SrV2O6 (Pnma) / r²SCAN+U / shear modulus μ: 46 GPa / Young's modulus (Y): 116 GPa